{"compound": "W2Co2CS", "space_group": "Pmn21", "system": "+2% uniaxial strain along [010]", "method": "SevenNet-0 (machine-learned potential)", "total energy per atom referenced to zero strain [meV per atom]": 2.202, "uniaxial stress (+ tensile, − compressive) [GPa]": 2.986}
{"compound": "orthorhombic scandium orthotantalate (ScTaO4)", "space_group": "Cmc21", "system": "uniaxial strain ∥ [010]: +1.5%", "method": "SevenNet-0 (machine-learned potential)", "total energy per atom referenced to zero strain [meV per atom]": 0.891, "uniaxial stress (+ tensile, − compressive) [GPa]": 1.427}
{"compound": "orthorhombic Si3CGe2", "space_group": "Imm2", "system": "under biaxial strain of +4.5% in the (001) plane, other dimensions fixed", "method": "GFN1-xTB (tight binding)", "total energy per atom referenced to zero strain [meV per atom]": 47.50, "mean biaxial stress (tension positive) [GPa]": 8.148}
{"compound": "Nb5Cu4Si4", "space_group": "I4/m", "system": "+1% biaxial strain in the (001) plane, other dimensions held", "method": "MACE-MPA-0 (machine-learned potential)", "total energy per atom referenced to zero strain [meV per atom]": 3.455, "mean biaxial stress (tension positive) [GPa]": 3.743}